Calculated properties

At the RPBE level, a single Zr adatom at a triangular-microfacet step edge (B step) on the (111) face of Rh (remark: the same calculation in r2SCAN+rVV10 missed its lab check on barriers) shows an upper-terrace diffusion barrier (hopping) of 0.267 eV, a diffusion barrier for hopping along the lower step edge of 0.280 eV, an E_hop for descent over the step (from the upper edge) of 0.872 eV, an Ehrlich-Schwoebel (ES) barrier, hopping mechanism, as descent saddle minus terrace saddle of 0.755 eV, an energy barrier for an adatom at the upper step edge to descend by exchange with a step-edge atom of 0.238 eV and an Ehrlich–Schwöbel barrier via atomic exchange (saddle-point energy at the step minus that on the terrace) of 0.121 eV.

At the RPBE + harmonic transition-state theory on rescaled r²SCAN geometries and vibrations level, N migration by the interstitial mechanism in IrO2 in P42/mnm (at rest N takes a site of O and pushes that atom out, under 1 bar each of NH3 and H2, as if the solution stayed dilute and no compound formed) (remark: not checked against measurements) shows a log10 permeability in atoms/(m·s) at 100 °C of -70.5, a log10 permeability in atoms/(m·s) at 400 °C of -28.3 and a log10 permeability in atoms/(m·s) at 800 °C of -8.6.

At the r²SCAN+rVV10//rev-vdW-DF2 level, the reaction Ir(MeCp)(chd)* → Ir(cyclo[CH2CHCHCHCHCH])(MeCp)* + H* on Ir(211) precovered with 5.5 H per nm² (1.82 nm² cell, chd: 1,3-cyclohexadiene) (remark: the same calculation in rev-vdW-DF2 missed its lab check on clean surfaces' barriers; the clean surface's value is doubtful; it binds differently on the clean surface) shows a TS energy shift, covered minus clean surface, gas-referenced of 0.85 eV.

According to binary-encounter-Bethe (BEB) theory on G0W0 levels//ωB97X-D3(BJ), gaseous SiMe(SH) (name: methyl(sulfanyl)silicon) (remark: not checked against measurements) has an incident electron energy at maximum ionization cross section of 60 eV.